Simulation summary

We ran r²SCAN on B substituting for C (site 1 of 5) in SiC (space group P3m1) (1 in 20) (remark: doubtful) and found that its substitution energy is 2.41 eV.
When a tellurium-for-phosphorus substitution in trigonal Zn2PBr (space group #156) (1 in 9) is calculated with PET-MAD-S 1.6 (machine-learned potential), the substitution energy is 0.21 eV.
When Cl substituting for S (site 5 of 6) in Mo4S6SeTe (space group P3m1) (1 in 18) is calculated with PBE+D3(BJ), the substitution energy is 1.20 eV.
When an iron-for-chromium substitution in hexagonal Sr3CrN3 (space group #176) (1 in 4) is calculated with PET-OMat-S (machine-learned potential), the substitution energy is 1.33 eV.
We ran GGA-PBEsol on an antimony-for-tellurium substitution (site 3 of 6) in triclinic Hg2ZnTe3 (space group #1) (1 in 12) and found that its substitution energy is 1.03 eV.
When a hafnium-for-zirconium substitution in cubic Zr4Co7Si6 (space group #229) (1 in 8) is calculated with GGA-PBEsol, the substitution energy is -0.01 eV.
We ran GGA-PBEsol on a cobalt-for-nickel substitution (next to 9 Ni and 3 Pd) in monoclinic PdNi5 (space group #12) (1 in 30) and found that its substitution energy is 0.00 eV.
We ran rev-vdW-DF2 on a bromine-for-sulfur substitution (site 1 of 4) in hexagonal Nb2WMoS8 (space group #187) (1 in 24) and found that its substitution energy is -0.26 eV.